First-principles data

When a neutral Au_i center in Sr2MgAu4Si3 (space group P-4m2) (40-atom supercell, elemental reference states) is calculated with HSE06 (remark: doubtful: it includes the strain energy of another functional's geometry), the ΔEf is 1.74 eV. We ran r²SCAN on the (10-10) surface plane of Zr2Pd4ZnAl (space group P-3m1) (t_film = 11.1 Å) and found that its surface energy is 2.05 J/m2. When an ultrathin sheet of RaGa2Br6 (space group R3) (thickness of 2 layers) is calculated with HSE06+D3(BJ) (remark: doubtful), the VBM depth below vacuum is 7.36 eV. We ran r2SCAN+SOC on the (10-10) surface plane of ThNF (thorium nitride fluoride) (space group R-3m) (t_film = 3.4 Å) and found that its electron affinity χ is 3.42 eV. When a neutral V_Sr center (site 2 of 2) in Sr3Fe2SnO9 (space group P-3) (45-atom supercell, elemental reference states) is calculated with PBEsol, the ΔEf is 7.28 eV. When the (100) surface plane of Ba4BiI5 (space group Immm) (t_film = 5.2 Å) is calculated with PBEsol, the VBM depth below vacuum is 3.74 eV. When Cs2Li3At5 (space group C2/m) is calculated with r²SCAN, the calculated minimum vertical band gap is 3.494 eV. We ran HSE06 on a neutral Vac_V center in TiV2MoO10 (space group P4) (28-atom host supercell) (remark: doubtful: differences from other cells or methods may come from unequal k-meshes, smearings or other settings) and found that its maximum local spin moment is 0.423 Bohr magnetons.